First-principles data

low-density amorphous InGaZnO<sub>4</sub> (5.24 g/cm³) with an O vacancy, 168-atom cell, configuration 1 / HSE06 (relaxed in HSE06) (remark: a learned potential made the glass; not checked against measurements; corrected for the glass's own relaxation) / macroscopic migration barrier, highest saddle on the easiest long-range path minus deepest-site energy, q = +2 1.39 eV